When a neutral Si vacancy (next to 1 Co, 3 Ni and 6 Si) in V2CoNi2Si4 (P3m1) (36-atom cell) is calculated with DFT-r2SCAN (remark: doubtful), the density of states N(E) averaged over approximately EF ± 0.4 eV is 0.573 states/eV per atom. When neutral boron at an interstitial site in Ge2V (I4/mmm) (simulation box of 27 atoms) is calculated with HSEsol, the density of states N(E) averaged over approximately EF ± 0.4 eV is 0.323 states/eV per atom. When a neutral vacancy on the rhodium sublattice in Rh3Ta4 (P6/mmm) (simulation box of 28 atoms) is calculated with DFT-HSE06, the density of states N(E) averaged over approximately EF ± 0.4 eV is 0.573 states/eV per atom. We ran DFT-PBEsol on a neutral La vacancy in LaMn2Al2C (P4/mmm) (24-atom cell) and found that its density of states N(E) averaged over approximately EF ± 0.4 eV is 0.609 states/eV per atom, its degree of spin polarisation around EF is -26.92 % and its maximum local spin moment is 1.077 Bohr magnetons. We ran DFT (LDA) on RuFeCoGa (F-43m) and found that its density of states N(E) averaged over approximately EF ± 0.4 eV is 0.870 states/eV per atom, its degree of spin polarisation around EF is 19.72 % and its maximum local spin moment is 2.680 Bohr magnetons. We ran DFT-HSE06 on a neutral Al-on-Sb antisite in Fr2AlSb2 (C2/c) (30-atom cell) and found that its density of states N(E) averaged over approximately EF ± 0.4 eV is 0.450 states/eV per atom. We ran DFT-HSE06 on a substitutional gallium impurity at the indium site in FeIn2Y6 (P-62m) (substitution level 1/6) and found that its density of states N(E) averaged over approximately EF ± 0.4 eV is 0.621 states/eV per atom, its degree of spin polarisation around EF is 17.82 %, its total spin moment per cell is 3.136 Bohr magnetons and its maximum local spin moment is 2.954 Bohr magnetons. We ran DFT-PBEsol on a substitutional phosphorus impurity at the germanium site (next to 4 Si) in C4Ge3Si5Sn2 (Cm) (doped with 16.7% phosphorus) and found that its density of states N(E) averaged over approximately EF ± 0.4 eV is 0.200 states/eV per atom. When a neutral vacancy on the tantalum sublattice in HfTa4Zr (F-43m) (simulation box of 24 atoms) is calculated with DFT-r2SCAN, the density of states N(E) averaged over approximately EF ± 0.4 eV is 1.324 states/eV per atom. We ran DFT-PBEsol on a neutral vacancy on the iron sublattice in Al5Co4Fe (P4/mmm) (simulation box of 40 atoms) and found that its density of states N(E) averaged over approximately EF ± 0.4 eV is 0.539 states/eV per atom, its degree of spin polarisation around EF is -2.67 %, its total spin moment per cell is 0.180 Bohr magnetons and its maximum local spin moment is 0.219 Bohr magnetons. When Ag substituting for Ru in CaRuRhC2 (I-4m2) (1 in 5) is calculated with DFT-r2SCAN, the density of states N(E) averaged over approximately EF ± 0.4 eV is 0.291 states/eV per atom. When a substitutional iridium impurity at the ruthenium site (site 4 of 4) in NbRh2Ru4Ta (Pmm2) (substitution level 1/16) is calculated with N12, the density of states N(E) averaged over approximately EF ± 0.4 eV is 0.964 states/eV per atom. When GaInNb2Pd4 (Pmmm) is calculated with HSE12s, the density of states N(E) averaged over approximately EF ± 0.4 eV is 0.523 states/eV per atom. When a neutral vacancy on the copper sublattice in CCuNiY2 (P4/mmm) (simulation box of 30 atoms) is calculated with DFT-PBEsol, the density of states N(E) averaged over approximately EF ± 0.4 eV is 0.633 states/eV per atom. We ran DFT (LDA) on a substitutional magnesium impurity at the scandium site (site 1 of 2) in C4CuSc8 (P-1) (substitution level 1/16) and found that its density of states N(E) averaged over approximately EF ± 0.4 eV is 0.774 states/eV per atom. We ran HSE12s on a substitutional copper impurity at the indium site in InPd3 (Pm-3m) (doped with 12.5% copper) and found that its density of states N(E) averaged over approximately EF ± 0.4 eV is 0.533 states/eV per atom. When a substitutional cadmium impurity at the aluminum site in β1-AlCu3 (Fm-3m) (doped with 25% cadmium) is calculated with DFT-PBEsol (remark: doubtful: the k-mesh, or the interpolation on it, may be too coarse), the density of states N(E) averaged over approximately EF ± 0.4 eV is 0.298 states/eV per atom. When Ir substituting for Os in UOs3B2 (P6/mmm) (16.7% Ir) is calculated with v2-sregTM, the density of states N(E) averaged over approximately EF ± 0.4 eV is 0.652 states/eV per atom, the degree of spin polarisation around EF is 32.15 %, the total spin moment per cell is 2.565 Bohr magnetons and the maximum local spin moment is 1.599 Bohr magnetons. We ran vdW-DF2 on PdAl3 (P21/m) and found that its density of states N(E) averaged over approximately EF ± 0.4 eV is 0.280 states/eV per atom. We ran DFT-r2SCAN on a neutral vacancy on the ruthenium sublattice (site 4 of 4) in Al8CoCuRu6 (P4/mmm) (simulation box of 32 atoms) (remark: doubtful) and found that its density of states N(E) averaged over approximately EF ± 0.4 eV is 0.500 states/eV per atom. We ran DFT-r2SCAN on a neutral vacancy on the molybdenum sublattice in D022 MoNi3 (I4/mmm) (simulation box of 36 atoms) and found that its density of states N(E) averaged over approximately EF ± 0.4 eV is 0.756 states/eV per atom. We ran DFT (LDA) on C4Ge3Si3 (C2) and found that its density of states N(E) averaged over approximately EF ± 0.4 eV is 0.129 states/eV per atom. When a neutral vacancy on the phosphorus sublattice (4-fold site) in Ba3Cu4P4 (P-3m1) (simulation box of 33 atoms) is calculated with DFT-HSE06, the density of states N(E) averaged over approximately EF ± 0.4 eV is 0.178 states/eV per atom. We ran DFT-PBEsol on a substitutional phosphorus impurity at the nitrogen site in NSnZr3 (Cmcm) (substitution level 1/6) and found that its density of states N(E) averaged over approximately EF ± 0.4 eV is 0.515 states/eV per atom. When PtSTe (C2/m) is calculated with HSE12, the density of states N(E) averaged over approximately EF ± 0.4 eV is 0.127 states/eV per atom. We ran r2SCAN+rVV10 on a neutral aluminum antisite on the iron site in AlFePd6 (P4/mmm) (simulation box of 32 atoms) and found that its density of states N(E) averaged over approximately EF ± 0.4 eV is 0.684 states/eV per atom, its degree of spin polarisation around EF is -13.01 %, its total spin moment per cell is 14.26 Bohr magnetons and its maximum local spin moment is 3.601 Bohr magnetons. We ran DFT-r2SCAN on AlAu2Fe7Zr2 (Cmm2) (two dopants in close proximity) and found that its density of states N(E) averaged over approximately EF ± 0.4 eV is 0.656 states/eV per atom, its degree of spin polarisation around EF is -32.29 %, its total spin moment per cell is 31.87 Bohr magnetons, its maximum local spin moment is 2.725 Bohr magnetons and its defect–defect interaction energy (negative if attractive) is -0.081 eV. We ran DFT (LDA) on CoCu3Rh2Si6Zr3 (F222) and found that its density of states N(E) averaged over approximately EF ± 0.4 eV is 0.554 states/eV per atom. We ran SOGGA11 on a neutral vacancy on the tungsten sublattice in NbVW (Imma) (simulation box of 36 atoms) and found that its density of states N(E) averaged over approximately EF ± 0.4 eV is 0.810 states/eV per atom. When a substitutional tin impurity at the antimony site in AuMgSb (I-4m2) (biaxial ε∥ = -2% on (001), 25% Sn) is calculated with DFT-PBEsol, the density of states N(E) averaged over approximately EF ± 0.4 eV is 0.190 states/eV per atom. When Cu2MnPt (I-4m2) is calculated with DFT-PBEsol, the density of states N(E) averaged over approximately EF ± 0.4 eV is 0.341 states/eV per atom and the maximum local spin moment is 3.566 Bohr magnetons. We ran DFT-PBEsol on a neutral platinum antisite on the molybdenum site (site 3 of 3) in AlMo5PtRu (Pmm2) (simulation box of 32 atoms) and found that its density of states N(E) averaged over approximately EF ± 0.4 eV is 0.727 states/eV per atom.